Compound & Space group & Theory & Mean atomic volume [Å3/atom] \\
\hline
Ca2NBr & R-3m, rhombohedral & DFT (r2SCAN) & 20.3 \\
ordered Ba0.5Sr0.5RuSi & P4mm, tetragonal & r2SCAN+rVV10 & 26.8 \\
Bi4CoAl7O18 (bismuth cobalt aluminum oxide) & P2, monoclinic & r2SCAN+U & 11.9 \\
3R-NbS2 & R3m & r2SCAN+rVV10 & 19.7 \\